Simulation summary

ordered Hf0.5Zr0.5O2 (Pc, no. 7), vacancy–W complex (V(O)–W(Hf)), polar orthorhombic phase, Hf and Zr in alternate (001) planes, charge +3, spin 1/2, on the O site with 2 Hf and 2 Zr at a mean 2.19 Å, about C1 symmetry, nucleus: W with 6 O at 1.81 to 2.13 Å, part of the defect and with the most spin
functional: HSE06
remark: transition-metal guests' couplings missed their lab check; much of the isotropic part may be the PAW potential's error; the PAW potential made test molecules' isotropic parts too large; the orbital term is left out, and may be large; the isotropic part lacks core polarization; in a test radical the isotropic part was over 25% off the all-electron value
principal ¹⁸³W hyperfine value (smallest in size): -116 MHz
principal ¹⁸³W hyperfine value (middle in size): -121 MHz
principal ¹⁸³W hyperfine value (largest in size): -224 MHz

monoclinic hafnium oxide, vacancy–W complex (V(O)–W(Hf)), charge +2, spin 1, on the O site with 3 Hf at a mean 2.08 Å, about C1 symmetry, nucleus: W with 6 O at 1.93 to 2.23 Å, part of the defect and with the most spin
functional: HSE06
remark: transition-metal guests' couplings missed their lab check; much of the isotropic part may be the PAW potential's error; the PAW potential made test molecules' isotropic parts too large; the orbital term is left out, and may be large; the isotropic part lacks core polarization; in a test radical the isotropic part was over 25% off the all-electron value
principal ¹⁸³W hyperfine value (smallest in size): -28.6 MHz
principal ¹⁸³W hyperfine value (middle in size): -62.0 MHz
principal ¹⁸³W hyperfine value (largest in size): -76.8 MHz